Simulation summary

formula	space group	case	functional	remark	result
1T-HfS$_2$	#164	Hf self-interstitial, under the most favorable growth conditions for the defect	r²SCAN+rVV10 with HSE06 band edges	further charges may be stable	formation energy ΔE$_f$ with the Fermi level at the center of the bandgap -1.15 eV
monoclinic HfO2	P21/c	Al on Hf's site next to Sc on Hf's site	r2SCAN meta-GGA	the host may rearrange around Al_Hf–Sc_Hf(0)	charge-state transition level (0/−2) referenced to the VBM 0.72 eV
ordered Hf$_{0.5}$Zr$_{0.5}$O$_2$	#2	Al on the Zr site	r²SCAN with HSE06 band edges	-	acceptor ionization energy (0/−1) 1.20 eV; charge-state transition level (0/−1) under the CBM 4.18 eV
MgGeSb2	I-42d	Eu on Mg's site, in the growth that favours it most	r²SCAN+rVV10 with HSE06 band edges	-	formation energy ΔE$_f$ with the Fermi level at the center of the bandgap 1.84 eV
BeGeP2	I-42d	P vacancy	r²SCAN with HSE06 band edges	-	no. of unpaired electrons for defect charge +1 0.00; no. of unpaired electrons for defect charge 0 1; no. of unpaired electrons for defect charge -1 0.00
rhombohedral perovskite LaAlO$_3$	-	neutral La vacancy, in the lanthanum-rich limit	r2SCAN meta-GGA	-	defect formation energy (no ionic relaxation) 14.55 eV
orthorhombic PrBO$_3$	-	Be on the B site	HSE06 hybrid DFT	further charges may be stable; 4f levels left out	charge-state transition level (+1/−1) referenced to the VBM 0.87 eV; charge-state transition level (+1/−1) under the CBM 5.47 eV
ScVO$_4$	#63	Sc vacancy	HSE06 hybrid DFT	further charges may be stable	charge-state transition level (+2/+1) referenced to the VBM 0.96 eV; charge-state transition level (+2/+1) under the CBM 3.67 eV; charge-state transition level (+1/0) referenced to the VBM 1.37 eV; donor ionization energy (+1/0) 3.26 eV; acceptor ionization energy (0/−1) 1.38 eV; charge-state transition level (0/−1) under the CBM 3.25 eV
α-quartz GeO$_2$	#152	S on the O site	DD-RSH-CAM	further charges may be stable	charge-state transition level (+4/+1) referenced to the VBM 3.14 eV; charge-state transition level (+4/+1) under the CBM 5.42 eV; charge-state transition level (+1/0) referenced to the VBM 3.20 eV; donor ionization energy (+1/0) 5.36 eV
Ca$_5$Sn$_2$As$_6$	#55	Li on the Ca site, 4g site at (0.12, 0.24, 0)	DD-RSH-CAM	-	acceptor ionization energy (0/−1) 0.01 eV; charge-state transition level (0/−1) under the CBM 0.82 eV
(11$\bar{2}$0)-oriented 12R-K$_2$LiAlF$_6$ surface	-	outermost layer 2 F, subsurface K$_2$LiAlF$_2$, from the bulk band edges	HSE06 hybrid DFT	-	VBM depth below vacuum 10.06 eV
(30$\bar{1}$)-oriented CuMg$_9$O$_{10}$ surface	#12	outermost layer CuMg$_9$O$_{10}$, subsurface CuMg$_9$O$_{10}$	r2SCAN meta-GGA	-	specific surface energy 1.03 J/m²
(100)-oriented C15b MgCu$_4$Sn surface	-	outermost layer Mg, subsurface 2 Cu and, on the other side, outermost layer 2 Cu, subsurface Sn	r2SCAN meta-GGA	-	average surface energy 1.44 J/m²; azimuthally averaged mean surface stress (tensile > 0) 1.0 N/m
orthorhombic Sb$_2$S$_3$	-	F on the S site, 4c site (0.38, 0.25, 0.56)	r²SCAN+rVV10 with HSE06 band edges	further charges may be stable	300 K emission peak width (FWHM) for capture of a VBM hole by the -1 charge state 0.46 eV
hexagonal La2O3	P-3m1	Ge on La's site next to Zr on La's site	HSE06 hybrid DFT	Ge_La–Zr_La(0) has rearranged away from the named sites; the host may rearrange around Ge_La–Zr_La(0)	metastable charge-state transition level (+1/0) referenced to the VBM 2.59 eV; metastable donor ionization energy (+1/0) 2.72 eV; metastable acceptor ionization energy (0/−1) 4.48 eV; metastable charge-state transition level (0/−1) under the CBM 0.83 eV
MgZn2S3	Cmc21	(100) surface, ending in ZnS over MgS, from the bulk band edges	r2SCAN meta-GGA	-	VBM depth below vacuum 6.66 eV